Formula; Space group; Case; Theory; Result; observed
WMo; Cmme; at 6 GPa; DFT-PBE; "D(E) averaged from about 0.2 eV below to about 0.2 eV above EF 0.546 states/eV per atom; average band velocity magnitude at EF 7.492 10⁵ m/s"; -
NaGe₂; P-3m1, No. 164; -; WC; "D(E) averaged from about 0.2 eV below to about 0.2 eV above EF 0.462 states/eV per atom; average band velocity magnitude at EF 4.986 10⁵ m/s; Voigt–Reuss–Hill shear modulus 16.11 GPa; VRH Young's modulus 41.42 GPa; single-crystal elastic constant C11 88.03 GPa; single-crystal elastic constant C12 25.29 GPa"; -
NiFe; R-3m, No. 166; -; DFT-r2SCAN; "D(E) averaged from about 0.2 eV below to about 0.2 eV above EF 0.929 states/eV per atom; spin polarization near the Fermi level -70.24 %; largest local magnetic moment (spin contribution) 2.857 Bohr magnetons"; Fe0.5Ni0.5 (alloy, Fm-3m): ordered moment = 2.6 μB (for Fe, neutron diffraction and magnetometry)
MnFePt; P3m1; on the lattice of MnFeNi; PW91; "D(E) averaged from about 0.2 eV below to about 0.2 eV above EF 1.070 states/eV per atom; average band velocity magnitude at EF 3.741 10⁵ m/s"; -